r2SCAN+rVV10 gives C4H10BN3 (P21/c) an electron density-of-states effective mass of 7.1 m0, an effective DOS Nc (T = 300 K) of 4.7e+20 cm^-3, a ΔE to next CB of 0.00 eV, an effective mass of a hole (m*h) of 8.8 m0, a hole DOS effective mass of 10 m0 and a valence band effective density of states Nv at 300 K of 8.4e+20 cm^-3.

r2SCAN+U gives CuCoIrO6 (P31c) an electron density-of-states effective mass of 9.9 m0, an effective DOS Nc (T = 300 K) of 7.8e+20 cm^-3, an energy separation to the next conduction band of the same spin of 0.13 eV, an effective mass of a hole (m*h) of 6.1 m0, a hole DOS effective mass of 15 m0 and a valence band effective density of states Nv at 300 K of 1.5e+21 cm^-3.

r²SCAN gives SrPdNpO6 (P-31c, #163) an electron density-of-states effective mass of 9.3 m0, an effective DOS Nc (T = 300 K) of 7.1e+20 cm^-3, an energy separation to the next conduction band of the same spin of 0.00 eV, an energy offset to the CBM of the other spin channel of 0.05 eV, a hole DOS effective mass of 33 m0 and a valence band effective density of states Nv at 300 K of 4.8e+21 cm^-3.

r2SCAN+rVV10 gives CsYbBr3 (Pm-3m, #221) an electron density-of-states effective mass of 0.32 m0, an effective DOS Nc (T = 300 K) of 4.5e+18 cm^-3, a ΔE to next CB of 0.28 eV, an effective mass of a hole (m*h) of 31 m0, a hole DOS effective mass of 35 m0 and a valence band effective density of states Nv at 300 K of 5.1e+21 cm^-3.

r2SCAN+rVV10 gives NaBeInBr4 (P2_1/m, #11) an electron density-of-states effective mass of 0.77 m0, an effective DOS Nc (T = 300 K) of 1.7e+19 cm^-3, a ΔE to next CB of 0.38 eV, an effective mass of a hole (m*h) of 0.91 m0, a hole DOS effective mass of 1.5 m0 and a valence band effective density of states Nv at 300 K of 4.4e+19 cm^-3.

r2SCAN+U gives Rb3Ca2UO6 (C2/m, #12) an electron density-of-states effective mass of 4.4 m0, an effective DOS Nc (T = 300 K) of 2.3e+20 cm^-3, an energy separation to the next conduction band of the same spin of 0.01 eV, an energy offset to the CBM of the other spin channel of 0.14 eV, a hole DOS effective mass of 26 m0 and a valence band effective density of states Nv at 300 K of 3.3e+21 cm^-3.

r²SCAN gives Ba3Rh(BO3)3 (R-3, #148) an electron density-of-states effective mass of 11 m0, an effective DOS Nc (T = 300 K) of 8.6e+20 cm^-3, a ΔE to next CB of 0.00 eV, an effective mass of a hole (m*h) of 12 m0, a hole DOS effective mass of 15 m0 and a valence band effective density of states Nv at 300 K of 1.4e+21 cm^-3.

r2SCAN+rVV10 gives BeIBr (Ima2, #46) an electron density-of-states effective mass of 1.3 m0, an effective DOS Nc (T = 300 K) of 3.8e+19 cm^-3, a ΔE to next CB of 0.24 eV, an effective mass of a hole (m*h) of 4.4 m0, a hole DOS effective mass of 7.1 m0 and a valence band effective density of states Nv at 300 K of 4.7e+20 cm^-3.